{"formula": "Ru6LaLuSi4", "sg": "P6/mmm", "case": "at 1.5 GPa", "xc": "DFT-PBEsol", "average DOS within approximately ±0.4 eV of the Fermi level [states/eV per atom]": 0.801}
{"formula": "WHfS5", "sg": "Pmn21", "case": "at 2.5 GPa", "xc": "DFT (LDA)", "average DOS within approximately ±0.4 eV of the Fermi level [states/eV per atom]": 0.379}